Simulation summary

| Formula | Space group | Case | Theory | Remark | Result |
|---|---|---|---|---|---|
| FeRhSe2 (iron rhodium selenide) | P-4m2 | - | r²SCAN+D3(BJ) | - | bulk modulus 49 GPa |
| NbW3C4 | Fmm2 | - | HSE06 | - | density of states within about 0.4 eV of the Fermi level 0.297 states/eV per atom |
| Ge7Si4C3 | R3m | - | BEEF-vdW | - | density of states within about 0.4 eV of the Fermi level 0.079 states/eV per atom |
| MgScNiCu intermetallic | F-43m | - | PET-OMat-S (machine-learned potential) | - | lowest optical phonon at the zone centre (negative if imaginary) 100.0 cm⁻¹ |
| ScCuB (scandium copper boride) | Cmcm | neutral point defect V_Sc, 30 atoms per supercell | HSE06 | - | density of states within about 0.4 eV of the Fermi level 0.296 states/eV per atom |
| TaAu4 intermetallic | I4/mmm | point defect Nb_Ta, sublattice concentration 1/5 | r²SCAN+D3(BJ) | - | density of states within about 0.4 eV of the Fermi level 0.429 states/eV per atom |
| Rh2Pd intermetallic | P-3m1 | (0001) surface plane, t_film = 6.6 Å | PBEsol | - | density of states within about 0.2 eV of the Fermi level 2.340 states/eV per atom |
| Ba2ZnNAs | P2_1/m | - | PBEsol | doubtful | mean electron effective mass 0.63 electron masses |
| TiMo5N6 (titanium molybdenum nitride) | I4/mmm | - | TM | - | computed band gap 0.00 eV |
| Pd4Cu5 intermetallic | Immm | (010) surface plane, t_film = 8.0 Å | TASK | - | density of states within about 0.2 eV of the Fermi level 0.522 states/eV per atom |
| WRu5 intermetallic | P-62m | (10-10) surface plane, t_film = 12.2 Å | HSE06 | doubtful: it includes the strain energy of another functional's geometry | surface energy 3.57 J/m² |
| A15-type V3Ge | - | point defect Cr_Ge, sublattice concentration 1/8 | LDA | - | density of states within about 0.4 eV of the Fermi level 1.199 states/eV per atom |
| MgAl4O7 (magnesium aluminum oxide) | C2/c | point defect Zn_Al (site 2 of 2), sublattice concentration 1/16 | PBEsol | - | net spin moment of the cell 1 μB; largest spin moment on one atom 0.230 μB |
| InAl2N3 (indium aluminum nitride) | Cc | - | LDA | - | computed smallest direct gap 2.130 eV |
| MgHf2S4 (magnesium hafnium sulfide) | C2/m | - | HSE12s | - | computed band gap 0.00 eV |
| MoIr3O8 (molybdenum iridium oxide) | R-3 | point defect Cl_O (next to 3 Ir), sublattice concentration 1/16 | r2SCAN | - | substitution energy 2.84 eV |